First-principles data

hybrid DFT (HSE06) run on Ag-Pd-Au-Sn compound AgPdAuSn₄ (P2/m, #10) finished: density of states within about 0.4 eV of the Fermi level = 0.324 states/eV per atom
PBEsol+DMFT run on CoPtSe₄ (cobalt platinum selenide) (P2/m, #10), two-dimensional crystal, 3 ML finished: largest lasting moment of a d shell in the paramagnet = 0.173 μB, largest instantaneous moment of a d shell = 1.343 μB, mass enhancement of the quasiparticles = 1.104
DFT (r2SCAN) run on Ba-Ag-Zn compound BaAg₁₀Zn₂ (P1̄, #2) finished: lattice constant a = 5.401 Å, lattice constant b = 7.061 Å, lattice constant c = 7.532 Å
revTPSS run on rutile-type SiO₂(100) surface, film 10.5 angstroms in thickness finished: ionization potential = 8.6 eV [expt.: SiO2 (amorphous): ionisation energy = 9.4 eV]
DFT (PBEsol) run on InAl₂NAs₂(010) surface (Cm, #8), film 7.5 angstroms in thickness finished: electron affinity = 3.9 eV
SevenNet-l3i5 (machine-learned potential) run on V-Pd compound V₄Pd (Fmmm, #69), (100) face, film 9.2 angstroms in thickness finished: surface energy = 2.4 J/m2
DFT (PBEsol) run on SnCoGe (F-43m) finished: elastic constant C44 = 28.57 GPa, Poisson's ratio (Hill average) = 0.368, longitudinal speed of sound in a polycrystal = 4.516 km/s, transverse speed of sound in a polycrystal = 2.063 km/s, elastic Debye temperature = 269.9 K
DFT (r2SCAN) run on Mg2SiO4 (P-3m1), Ga substituting for Mg (site 1 of 2), 1 in 12 finished: lattice constant a = 5.991 Å, lattice constant c = 4.777 Å, mean distance from the doped site to its 6 nearest neighbours = 2.292 Å, change in volume per atom = 1.761 %